Calculated properties

| Formula | Space group | System | Functional | Threshold energy for strong absorption (10 per micrometer) [eV] | 589 nm reflectivity [%] | Refractive index at 589 nm | k at 589 nm | Refractive index at 193 nm | k at 193 nm |
|---|---|---|---|---|---|---|---|---|---|
| Sr8SnPbO12 | R-3 | +1% uniaxial strain along [11-20] | r2SCAN | 3.533 | 11.71 | 2.041 | 0.000 | 2.074 | 0.926 |